DFT results

DFT (r2SCAN) gives a (10-11)-oriented surface of NiAs-type MnSb a surface energy of 0.8 J/m².
DFT (r2SCAN) predicts that the (103) surface of SrCu2O2 (space group I41/amd) has a surface energy of 0.9 J/m².
DFT (r2SCAN) predicts that the (100) surface of Ba2SrWO6 (space group Fm-3m) has a surface energy of 0.9 J/m².
DFT (r2SCAN) predicts that a (001)-oriented surface of K3LiSiO4 (space group P2_1/c, #14) has a surface energy of 0.5 J/m².
r2SCAN+rVV10 predicts that a (110)-oriented surface of mercury zinc sulfide (HgZnS2) (space group I-42d, #122) has a surface energy of 0.5 J/m².
r2SCAN+rVV10 predicts that a (12-30)-oriented surface of In13P11S3 (space group P3, #143) has a surface energy of 0.7 J/m².
DFT (r2SCAN) gives a (101)-oriented surface of NaBaBO3 (space group C2/m, #12) a surface energy of 0.7 J/m².
DFT (r2SCAN) gives a (20-21)-oriented surface of γ-MoC (space group P-6m2, #187) a surface energy of 3.4 J/m².
DFT (r2SCAN) gives the (112) surface of Zr4V3CrAs4 (space group Pm) a surface energy of 1.7 J/m².
DFT (r2SCAN) gives a (0001)-oriented surface of RbKBa5MgFe4W2O19 (space group P3m1, #156) (remark: may be polar) a surface energy of 0.9 J/m².
DFT (r2SCAN) gives a (110)-oriented surface of intermetallic Y6Mn3Ni7Ga2 (space group C2/m, #12) a surface energy of 1.4 J/m².
DFT (r2SCAN) gives a (01-12)-oriented surface of vanadium manganese carbide (V3Mn2C4) (space group P-3m1, #164) a surface energy of 1.8 J/m².
r2SCAN+rVV10 gives a (001)-oriented surface of AsTeCl (space group Pnma, #62) a surface energy of 0.3 J/m².
DFT (r2SCAN) predicts that the (10-14) surface of NaAlGe3O8 (space group R-3m) has a surface energy of 0.9 J/m².
r2SCAN+rVV10 predicts that a (210)-oriented surface of intermetallic Sc4CoPd3Bi4 (space group P-43m, #215) has a surface energy of 1.4 J/m².
r2SCAN+rVV10 gives a (102)-oriented surface of TiSe2S (space group P2_1/m, #11) a surface energy of 0.3 J/m².
DFT (r2SCAN) gives a (121)-oriented surface of manganese germanide (Mn4Ge) (space group I4/m, #87) a surface energy of 1.4 J/m².
DFT (r2SCAN) gives a (101)-oriented surface of paratellurite (TeO2) a surface energy of 0.4 J/m².
DFT (r2SCAN) gives the (101) surface of MgOs2O6 (space group Pnn2) (remark: may be polar) a surface energy of 1.0 J/m².
DFT (r2SCAN) gives a (201)-oriented surface of vanadium gallium carbide (V8GaC4) (space group C2/m, #12) a surface energy of 2.7 J/m².
DFT (r2SCAN) gives a (001)-oriented surface of inverse perovskite Ba3SiO a surface energy of 0.5 J/m².
DFT (r2SCAN) gives a (107)-oriented surface of intermetallic Mn3Cu2 (space group I4/mmm, #139) a surface energy of 1.9 J/m².
DFT (r2SCAN) predicts that a (10-10)-oriented surface of lithium iron ruthenium oxide (Li2Fe2Ru2O9) (space group P-3c1, #165) has a surface energy of 1.1 J/m².
DFT (r2SCAN) gives a (101)-oriented surface of intermetallic Cs3Li2InSn3 (space group Pnma, #62) a surface energy of 0.1 J/m².
DFT (r2SCAN) gives the (110) surface of RaTl2GePo4 (space group P-421c) a surface energy of 0.2 J/m².
DFT (r2SCAN) gives a (102)-oriented surface of LiTh3SbO5 (space group P4/nmm, #129) a surface energy of 1.1 J/m².
DFT (r2SCAN) gives the (100) surface of Cs2PbZnO4 (space group I-4) (remark: may be polar) a surface energy of 0.8 J/m².
DFT (r2SCAN) predicts that a (110)-oriented surface of intermetallic LiFe2Ga4 (space group P4/mmm, #123) has a surface energy of 1.2 J/m².
DFT (r2SCAN) gives the (103) surface of YMn2B2 (space group I4/mmm) a surface energy of 1.8 J/m².
DFT (r2SCAN) predicts that a (101)-oriented surface of cesium strontium iodide (CsSrI3) (space group Pnma, #62) has a surface energy of 0.1 J/m².
r2SCAN+rVV10 gives the (010) surface of NH4Cu2F5·NH3 (space group Cc) a surface energy of 0.5 J/m².
DFT (r2SCAN) predicts that a (102)-oriented surface of intermetallic MoCo (space group P2_1/m, #11) has a surface energy of 2.5 J/m².